Computed values

We ran DFT (r2SCAN) on the (113) surface plane of tetragonal Al2 Pt5 Zr1 (P4/mmm) and found that its surface energy σ is 1.59 J/m2.
When the (101) surface plane of tetragonal Al2 Ge2 Ra1 (P4/nmm) is calculated with DFT (r2SCAN), the surface energy σ is 0.60 J/m2.
When the (201) surface plane of tetragonal As1 F6 Li1 (P4$_{2}$/m) is calculated with r²SCAN+rVV10, the surface energy σ is 0.31 J/m2.
We ran DFT (PBE) on the (001) surface of KHf2Se4 (P2/m) (another cut) and found that its surface energy σ is 0.35 J/m2.
We ran DFT (r2SCAN) on the (1-10) surface of Be4P6N12S (P1) (remark: may be polar) and found that its surface energy σ is 1.37 J/m2.
When the (111) surface plane of cubic Ge1 Li1 Ru1 Sc1 (F$\bar{4}$3m) is calculated with DFT (r2SCAN), the surface energy σ is 0.95 J/m2.
We ran DFT (r2SCAN) on the (11-20) surface of Li2Pt (P6/mmm) and found that its surface energy σ is 0.89 J/m2.
We ran r²SCAN+rVV10 on the (001) surface plane of tetragonal Hf1 Na2 Pt1 Sb2 (P$\bar{4}$m2) and found that its surface energy σ is 0.32 J/m2.
When the (001) surface plane of tetragonal Ba1 P2 Rh2 (I4/mmm) is calculated with DFT (r2SCAN), the surface energy σ is 0.69 J/m2.
We ran r²SCAN+rVV10 on the (0001) surface plane of hexagonal Rb1 Sb4 Sn1 Ta3 (P6/mmm) (another cut) and found that its surface energy σ is 0.29 J/m2.
We ran DFT (r2SCAN) on the (211) surface plane of cubic H1 Rh1 (Fm$\bar{3}$m) and found that its surface energy σ is 1.42 J/m2.
When the (001) surface plane of CrB-type ZrAl is calculated with DFT (r2SCAN), the surface energy σ is 1.82 J/m2.
We ran DFT (r2SCAN) on the (001) surface plane of tetragonal As1 Ba1 Os2 P1 (P4/mmm) and found that its surface energy σ is 0.59 J/m2.
When the (100) surface of LiLa3 (Pm-3m) is calculated with DFT (PBE), the surface energy σ is 0.70 J/m2.
When the (100) surface plane of tetragonal B4 Th1 (P4/mbm) is calculated with DFT (PBE), the surface energy σ is 2.32 J/m2.
When the (101) surface of Nb4PtSiSb2 (I4/mcm) is calculated with DFT (r2SCAN) (remark: perhaps lowered by a distortion), the surface energy σ is 1.20 J/m2.